Calculated properties

crystal  case  method  remark  peak interlayer shear stress (out of AbbA BaaB stacking) [MPa]
bilayer of GaSe-type Ga2SeTe (Te-Ga-Ga-Se from the bottom) on GaSe-type Ga2SeTe (Se-Ga-Ga-Te from the bottom) sliding from AbbA BaaB to AbbA CbbC stacking  stacking listed bottom to top, anions in uppercase  r2SCAN+rVV10  not checked against measurements; the shear stress is rough  289